Computed values

MgSc2GeO6 [P21/c], (010) surface, 10.6 Å film
functional: DFT-PBEsol
ionization energy: 6.4 eV

beta-MgCl2, gold substitutional on magnesium, sublattice concentration 1/9
functional: DFT (LDA)
total magnetization of the cell: 0.989 μB
largest on-site spin moment: 0.419 μB

Mn-Al compound Mn3Al [Fm-3m]
functional: DFT-PBE
remark: not the ground state; doubtful: the run may have ended in a false, metastable or unconverged electronic or spin state
V/N: 12 Å³ per atom

In3GaTe2Se2 [P3m1]
functional: r²SCAN+D3(BJ)
lattice parameter along the a axis: 4.111 angstrom
unit-cell edge length c: 17.13 angstrom

VTiO4 (vanadium titanium oxide) [Cmmm], (010) face, d_slab = 6.5 Å
functional: SevenNet-0 (machine-learned potential)
surface energy per unit area: 0.3 J m⁻²

Pt3Se4Te2 [C2/m], (010) surface, 3.9 Å film
functional: DFT-PBE
mean density of states in a window of roughly ±0.2 eV centred on E_F: 0.224 states/eV per atom

PtNiGeSi [P21/m]
functional: PET-OMat-S (machine-learned potential)
lowest optical phonon frequency at Γ (imaginary shown as negative): 81.17 cm-1

tetragonal WSi2 [I4/mmm], Mo substituting for W, under -1.2% of biaxial strain in the (001) plane, 1 in 9
functional: TPSS
mean density of states in a window of roughly ±0.4 eV centred on E_F: 0.134 states/eV per atom

TiVCN [R3m], neutral interstitial hydrogen, 28-atom host supercell, chemical potentials taken from the elemental phases
functional: PET-OMat-S (machine-learned potential)
ΔE_f: 1.4 eV

CdSnO3 (cadmium tin oxide) [C2/m]
functional: PW91
remark: doubtful: it includes the strain energy of another functional's geometry
formation enthalpy: -1.4 eV per atom

Zr4AlPb [P-6m2], Sc substituting for Zr (next to 2 Al, 3 Pb and 6 Zr), 1 in 24
functional: DFT-PBEsol
ΔE_sub: -0.2 eV

InCu3O2 (indium copper oxide) [P2], (100) face, d_slab = 4.6 Å
functional: DFT-PBE
ionization energy: 4.4 eV